First-principles data

Within Boltzmann equation in r2SCAN, stannite-type Cu2ZnSiTe4 is found to have a κ_ph anisotropy ratio (max/min, 300 K, r2SCAN-BTE) of 1.26, a minimum over directions of the lattice thermal conductivity κ_l at 300 K from r2SCAN Boltzmann transport of 7.30 W/mK, an average frequency-normalised phonon broadening at 300 K at the r2SCAN level of 1.0 % and a directionally averaged lattice thermal conductivity κ_L at 300 K from the r2SCAN phonon BTE of 8.56 W/mK.
SrMgCoN2 (space group No. 12) was studied in Boltzmann equation in r2SCAN (remark: without scattering by spins), where its κ_ph anisotropy ratio (max/min, 300 K, r2SCAN-BTE) equals 1.51, its minimum over directions of the lattice thermal conductivity κ_l at 300 K from r2SCAN Boltzmann transport equals 6.62 W/mK and its average κ_L (r2SCAN, 300 K) equals 8.19 W/mK.
Within Boltzmann equation in r2SCAN, Ho2CdTe4 (space group No. 227) is found to have a κ_ph anisotropy ratio (max/min, 300 K, r2SCAN-BTE) of 1.00, a minimum over directions of the lattice thermal conductivity κ_l at 300 K from r2SCAN Boltzmann transport of 2.33 W/mK, an average frequency-normalised phonon broadening at 300 K at the r2SCAN level of 1.8 % and a directionally averaged lattice thermal conductivity κ_L at 300 K from the r2SCAN phonon BTE of 2.33 W/mK.
Tb2PbTe (space group No. 141) was studied in Boltzmann equation in r2SCAN (remark: without scattering by electrons; metallic, and in good metals electrons carry most of the heat; the lattice part leaves out scattering by electrons, so may be too high), where its κ_ph anisotropy ratio (max/min, 300 K, r2SCAN-BTE) equals 1.54, its minimum over directions of the r2SCAN lattice thermal conductivity (LTC) at 300 K equals 10.16 W/mK and its directionally averaged lattice thermal conductivity κ_L at 300 K from the r2SCAN phonon BTE equals 13.80 W/mK.
Within Boltzmann equation in r2SCAN+rVV10, CrPTe3 (space group No. 12) (remark: without scattering by spins) is found to have a κ_ph anisotropy ratio (max/min, 300 K, r2SCAN-BTE) of 3.87, a lowest directional κ_L at 300 K (r2SCAN+vdW) of 0.621 W/mK and a directionally averaged lattice thermal conductivity κ_L at 300 K from the r2SCAN phonon BTE of 1.80 W/mK.
Within Boltzmann equation in r2SCAN, Gd2Sn2O7 (space group No. 227) (remark: without scattering by spins) is found to have a κ_ph anisotropy ratio (max/min, 300 K, r2SCAN-BTE) of 1.00, a minimum over directions of the lattice thermal conductivity κ_l at 300 K from r2SCAN Boltzmann transport of 4.06 W/mK and an average κ_L (r2SCAN, 300 K) of 4.06 W/mK.
Within Boltzmann equation in r2SCAN+rVV10, GaSn2Sb (space group No. 122) (remark: without scattering by electrons; metallic, and in good metals electrons carry most of the heat; the lattice part leaves out scattering by electrons, so may be too high) is found to have a κ_ph anisotropy ratio (max/min, 300 K, r2SCAN-BTE) of 1.08, a minimum over directions of the lattice thermal conductivity κ_l at 300 K from r2SCAN Boltzmann transport of 11.63 W/mK and a r²SCAN+rVV10 κ_l,avg at T = 300 K of 12.3 W/mK.
Ra3Ir2O9 (space group R-3c) was studied in Boltzmann equation in r2SCAN (remark: without scattering by spins), where its κ_ph anisotropy ratio (max/min, 300 K, r2SCAN-BTE) equals 1.23, its minimum over directions of the lattice thermal conductivity κ_l at 300 K from r2SCAN Boltzmann transport equals 1.48 W/mK and its average κ_L (r2SCAN, 300 K) equals 1.71 W/mK.